First-principles data

Q: What does r²SCAN+D3(BJ) give for CO$_2$ (Pnma, no. 62) (at 0.5 GPa)?
A: The electron band mass is 0.78 mₑ.

Q: What does HSE06 give for RuVLiSi (F$\bar{4}$3m, no. 216)?
A: The electron band mass is 0.62 mₑ.